Simulation summary

Calculations on the reaction CH3OH* → CH3* + OH* on Mo(110) precovered with 1.1 PhMe per nm² (A = 1.75 nm²) with harmonic transition-state theory on RPBE//rev-vdW-DF2 (remark: any barrier to entering the layer is left out) yield a base-10 logarithm of the reaction probability per incident gas molecule at 300 °C, if not blocked by the layer of -9.2. Calculations on the reaction Ru(C6H6)(chd)* → Ru(cyclo[CCHCHCHCHCH])(chd)* + H* on Ru(10-15) precovered with 1.2 chd per nm² (1.69 nm² cell, chd: 1,3-cyclohexadiene) with harmonic transition-state theory on r²SCAN+rVV10//rev-vdW-DF2 (remark: the same calculation in rev-vdW-DF2 missed its lab check on clean surfaces' barriers; may be too fast, as any rise to the separated fragments isn't counted) yield a base-10 logarithm of the reaction probability per incident gas molecule at 300 °C, if not blocked by the layer of 0.0. With harmonic transition-state theory on RPBE//rev-vdW-DF2, we obtain for CF$_{3}$CHO* → CF$_{3}$CO* + H* on Ir(111) already carrying 3.9 × 10¹⁴ N adatoms/cm² (A = 1.03 nm²) (remark: any barrier to entering the layer is left out) a base-10 logarithm of the reaction probability per incident gas molecule at 300 °C, if not blocked by the layer of -9.6. Calculations on the dissociation step O$_{2}$(a) → 2 O(a) on Rh(211) bearing an adlayer of 1.7 EtCp per square nanometre (A = 1.78 nm²) with harmonic transition-state theory on r²SCAN+rVV10//rev-vdW-DF2 (remark: the same calculation in rev-vdW-DF2 missed its lab check on clean surfaces' barriers; any barrier to entering the layer is left out; the slab's lower magnetic state isn't used) yield a base-10 logarithm of the reaction probability per incident gas molecule at 300 °C, if not blocked by the layer of 0.0. Calculations on SiHCl$_{3}$* → SiHCl$_{2}$* + Cl* on Si-terminated C54-TiSi$_{2}$(111) with preadsorbed N(CH$_{3}$)$_{2}$ at 3.7 nm⁻² (A = 1.36 nm²) with harmonic transition-state theory on RPBE//rev-vdW-DF2 (remark: the barrier may be too high, as the path starts above the reactants' lowest state; the surface itself rearranges; only an estimate, as no saddle converged) yield a base-10 logarithm of the reaction probability per incident gas molecule at 300 °C, if not blocked by the layer of -28.3.